Simulation summary

| Crystal | Symmetry | Functional | Remark | Enthalpy of mixing ΔH_mix from the Pm-3m end members Na₃TeF and Li₃TeF [meV per atom] |
|---|---|---|---|---|
| Na₂LiTeF | P4/mmm, tetragonal | r2SCAN meta-GGA | doubtful: the cell and its end members may not have kept one structure | 36.67 |